We ran DFT (r2SCAN) on Tb3Co11B4 (P6/mmm, No. 191) and found that its shortest Co–B bond length is 2.04 angstrom, its shortest Co–Co distance is 2.42 angstrom and its shortest Tb–Co bond length is 2.88 angstrom.